Simulation summary

| Formula | Symmetry | Functional | Result |
|---|---|---|---|
| SrSb$_{2}$B$_{4}$O$_{12}$ | C2/c | r²SCAN | mean Bader charge (Sr) 1.76 e; mean Bader charge (Sb) 3.17 e; mean Bader charge (B) 2.43 e; mean Bader charge (O) -1.48 e |
| Ga$_{2}$HgLi$_{2}$Br$_{6}$ | P-1 | r2SCAN+rVV10 | mean Bader charge (Li) 0.91 e; mean Bader charge (Hg) -0.03 e; mean Bader charge (Ga) 1.00 e; mean Bader charge (Br) -0.63 e |
| Zn$_{8}$Cu$_{2}$Pt | Imm2 | r²SCAN | mean Bader charge (Pt) -1.12 e; mean Bader charge (Cu) -0.25 e; mean Bader charge (Zn) 0.20 e |
| RuHfP | Pnma | r²SCAN | mean Bader charge (Hf) 1.69 e; mean Bader charge (Ru) -0.61 e; mean Bader charge (P) -1.07 e |
| Ir$_{8}$CoCr$_{2}$ | C2/m | r²SCAN | mean Bader charge (Cr) 1.04 e; mean Bader charge (Co) 0.58 e; mean Bader charge (Ir) -0.33 e |
| K2SrCdSb2 | Pmc21 | r2SCAN+rVV10 | mean Bader charge (K) 0.72 e; mean Bader charge (Sr) 1.40 e; mean Bader charge (Cd) 0.13 e; mean Bader charge (Sb) -1.49 e |
| ZnSrBaO$_{3}$ | Cmcm | r²SCAN | mean Bader charge (Ba) 1.54 e; mean Bader charge (Sr) 1.55 e; mean Bader charge (Zn) 1.12 e; mean Bader charge (O) -1.40 e |
| Hg(ClO$_{4}$)$_{2}$·6H$_{2}$O | P-3m1 | r2SCAN+rVV10 | mean Bader charge (Hg) 1.28 e; mean Bader charge (H) 0.62 e; mean Bader charge (Cl) 3.32 e; mean Bader charge (O) -1.10 e |